Calculated properties

We ran r²SCAN on CrAu<sub>8</sub>Al<sub>2</sub> (No. 12) and found that its D(E<sub>F</sub>) is 0.29 per eV per atom.
When Cr3VTe8 (P-1) is calculated with r²SCAN+rVV10, the mean Bader charge on chromium atoms is 0.93 e, the mean Bader charge on vanadium atoms is 1.15 e and the mean Bader charge on tellurium atoms is -0.49 e.
When YbPtGe (No. 62) is calculated with r²SCAN, the volume-specific absorption cross-section σ<sub>abs</sub>/V of a small sphere in H₂O (400–700 nm) is 20 μm²/μm³ and the volume-specific absorption cross-section σ<sub>abs</sub>/V of a small sphere in H₂O (700–1350 nm) is 7.4 μm²/μm³.
When Ba<sub>2</sub>TaS<sub>4</sub> (No. 139) is calculated with HSE06, the max abs(m) in Ta atomic spheres is 0.28 μ_B.